Calculated properties

According to LDA, the (0001) surface of trigonal Te (P3121) (10.0 Å film) has a surface energy per unit area of 0.6 J/m2.

At the HSE06 level, a thin (0001)-oriented layer of Ba₃GaN₃ (around 8 Å in thickness, indices relative to the ordered structure's axes, outermost Ga exchanged for Al) shows a valence band maximum below the vacuum level of 3.4 eV.

According to PBEsol, the (112̄0) facet of InGaSb₂ (P3m1, No. 156) (6.7 Å thick film) has a surface energy per unit area of 0.4 J/m2.

At the r²SCAN level, ZnCr₂O₄ (I4₁/amd, No. 141) shows a largest atomic spin magnetic moment of 2.406 μB.